Simulation summary

Compound; Space group; Case; Functional; Remark; top zone-centre optical mode [cm⁻¹]
BaIrO6Rh; #149; -0.5% [0001] uniaxial strain; DFT-PBEsol; without LO-TO splitting; 681
Si3Sn; #164; +1.5% [0001] uniaxial strain; DFT-PBEsol; without LO-TO splitting; 456